compound, symmetry, system, method, remark, result
Mo4STe7, Pm, -, PBE0@PBE, -, theoretical lowest direct bandgap 1.851 eV
SnPbSe2, R-3m, -3.6% biaxial strain parallel to (10-10), PET-MAD-S 1.6 (machine-learned potential), -, mean atomic volume 27.6 Å³ per atom
RbKTe3, Cmc21, -, r2SCAN meta-GGA, doubtful, conduction-band effective mass 0.48 m_e
Sr, Im-3m, -, AM05, -, "near-Fermi-level density of states (DOS, window half-width ≈ 0.2 eV) 1.158 states/eV per atom; average Fermi velocity 2.858 10⁵ m/s; directionally averaged bare plasma frequency 2.538 eV; ρ_0λ averaged over transport directions 31.07 10⁻¹⁶ Ω m²"
IrNbS4, -, sheet, HSE06 hybrid DFT, -, theoretical lowest direct bandgap 1.335 eV
In4TeSeS2, P3m1, -, DFT-LDA, -, theoretical bandgap energy 0.20 eV
MoS2, -, "sheet, uniaxially strained by +1% along a shortest lattice vector", GFN1-xTB (tight binding), -, softest optical mode frequency at q = 0 (negative if unstable) 238.7 cm^-1
MgHg2Te3, P3m1, -, DFT (PBEsol), doubtful: the gap is so narrow that the bands may be inverted, conduction-band effective mass 0.04 m_e
stannite Cu2HgSiTe4, -, -3.6% biaxial strain parallel to (001), r2SCAN meta-GGA, -, softest optical mode frequency at q = 0 (negative if unstable) 36.36 cm^-1
Na2TaNbO6, P4/mmm, 12 GPa, r2SCAN meta-GGA, -, ρ 5.908 g/cm^3; mean NN distance 2.099 Å
Mg4Sb2BrCl, P2/m, -, PET-OMat-S (machine-learned potential), "doubtful: the cells may differ in a second way, such as a distortion that only some of them made, so their differences needn't come from the stated change", mean atomic volume 32.2 Å³ per atom
In2SeS, Pm, [100] axis strained uniaxially by -3%, PBE+D3(BJ), -, longest Se bond length in the first coordination shell 2.645 Å; average strain perpendicular to the loading direction 0.859 %
FeMnPtNi, P2/m, -, SevenNet-0 (machine-learned potential), not the ground state, formation energy from the elements -0.03 eV per atom
Be4La2YScO10, P1, [001] axis strained uniaxially by -3%, DFT (PBEsol), -, mean atomic volume 10.5 Å³ per atom
InBNSb, P3m1, -, revTPSS, -, "near-Fermi-level density of states (DOS, window half-width ≈ 0.2 eV) 0.299 states/eV per atom"
CaCo2O4, Fd-3m, -, PBEsol+U, -, conduction-band effective mass 1.19 m_e